Simulation summary

1. SrYO2 (C2/m): DFT (r2SCAN) (remark: the magnetic order is undecided) net magnetic moment μ 0.01 μ_B/atom
2. Na2Fe2Al2Mo3O16 (R3m): r2SCAN+U cell volume per atom 13.0 Å3/atom
3. KSrRhNbO₆ (Fddd, no. 70), (113) surface: DFT (PBEsol) surface energy γ 1.10 J/m2
4. PtIn₂Te₅ (R-3m, no. 166): r2SCAN+rVV10 cell volume per atom 28.1 Å3/atom
5. Na₃InSnVO₆ (C2, no. 5), start: HSE06: spin-polarised G0W0@HSE06 (with r2SCAN+U's spin-orbit coupling added) HSE06+G0W0 band gap with spin-orbit coupling 1.93 eV, energy separation between spin-up and spin-down conduction band minima from one-shot GW on HSE06 with spin-orbit interaction 0.00 eV, E(lowest empty d) − E_CBM (G₀W₀/HSE06 + SOC) 3.62 eV
6. FeSi (iron monosilicide) (P4/mmm, no. 123): DFT (r2SCAN) (remark: the magnetic order is undecided) largest atom-resolved magnetic moment 2.98 μ_B, magnetic polarization J 0.00 T, unsigned degree of spin polarisation at E_F 0.00 %, energy change from FM to the most stable non-FM ordering -0.4 meV per magnetic atom [expt.: FeSi (phase not stated): saturation moment per atom 0.1 μB (5 K, disordered alloy, per Fe atom, magnetisation measurements)]
7. HgAs₂O₆ (P-31m, no. 162), (11-20) surface: r2SCAN+rVV10 surface energy γ 0.93 J/m2
8. Sr₂Y₂CP₂ (Pnma, no. 62): DFT (r2SCAN) cell volume per atom 25.6 Å3/atom
9. Co₃Bi (Cmcm, no. 63): r2SCAN+rVV10 ΔE_f 0.39 eV atom⁻¹
10. ordered Mg₀.₅Hg₀.₅Te (I-42d, no. 122): r2SCAN+rVV10 calculated E_g 1.26 eV
11. Ti₅Nb₂Mn₉Zn₂ (P1, no. 1): DFT (r2SCAN) (remark: the magnetic order is undecided) largest atom-resolved magnetic moment 3.20 μ_B, magnetic polarization J 0.00 T, unsigned degree of spin polarisation at E_F 0.00 %
12. CsAg(NO₃)F (P-6m2, no. 187), (10-13) surface: DFT (r2SCAN) surface energy γ 0.22 J/m2
13. Tl₂Ba₂GeSe₅ (I4/mcm, no. 140): DFT (r2SCAN) density 6.20 g/cc, energy above the convex hull of competing phases 67 meV/atom, atomisation energy per atom 3.66 eV atom⁻¹
14. Cd2MnO4 (I4/mmm): DFT (r2SCAN) rigidity modulus 71.7 GPa, E 190 GPa
15. LaYH₄ (R-3m, no. 166): DFT (r2SCAN) density 4.79 g/cc, energy above the convex hull of competing phases 24 meV/atom, atomisation energy per atom 3.64 eV atom⁻¹, DOS at the Fermi level 0.27 per eV per atom
16. SnGeSe2 (Pmc21): hybrid DFT (HSE06) calculated direct band gap 1.48 eV
17. NbWS₄ (P-6m2, no. 187), double counting: fixed, bands: r2scan, kelvin: 600: r2SCAN+DMFT at 600 K with a fixed double counting magnetic-ion share of the DMFT DOS at the gap edge where that share is smaller (0 if gapless or if a wide band sets the gap) 0.00 %
18. LiBePO4 (R3): DFT (r2SCAN) rigidity modulus 62 GPa, E 156 GPa
19. LiZn₂InTe₄ (I-4, no. 82), light: lamp, lifetime: 1, gap: HSE06, bands: semilocal: a photovoltaic cell's simulation (drift-diffusion, with HSE06's gap and AMSET on r2SCAN's bands) PCE under the lamp 25.0 %, PV cell open circuit voltage under lamp irradiation 0.73 V, J_sc/P_in under the lamp 446 mA/W, fill factor under lamp illumination 77 %
20. Mg2InC (Cm): DFT (r2SCAN) net magnetic moment μ 0.00 μ_B/atom
21. ordered Ga₀.₅Al₁.₅O₃ (I4₁/amd, no. 141): DFT (r2SCAN) ΔE_f -3.00 eV atom⁻¹
22. PbGeF₆ (R-3, no. 148): DFT (r2SCAN) average potential for lithium uptake down to 1.5 V 2.76 V, gravimetric Li capacity (1.5 V lower cut-off) 408 mAh/g, volume change on Li uptake down to 1.5 V 26 %
23. Sr₂CoGaO₅ (Cc, no. 9): r2SCAN+U density 5.28 g/cc, energy above the convex hull of competing phases 3 meV/atom
24. Ag2ZrTiN2S2 (Pm): r2SCANh ΔE_f -1.16 eV atom⁻¹